1. 4H-CSi, Co_{i}, 4H polytype, charge +1, spin 1, about C3v symmetry, nucleus: Si with 4 C at 1.86 to 1.93 Å and 1 Co at 2.52 Å, 2.52 Å from the atom with the most spin, mean of 3 alike: PBEsol on HSE06 geometries spin-up minus spin-down electron count in the atom's Voronoi cell 0.004 electrons
2. H-capped silicon (100)-(2×1) surface, one H on each atom of the dimers, reaction Si-H* + SiH2I2 → Si-SiH2I* + HI, 1.18 nm² cell: HSE06-D3(BJ)//r2SCAN+rVV10 (remark: r2SCAN+rVV10 missed its lab check on barriers; other bonds change too; the saddle may be that of another motion) activation barrier from the adsorbed state 1.54 eV, E_TS − E(separated reactants) 0.91 eV, maximum barrier from a local minimum on the reaction path 1.62 eV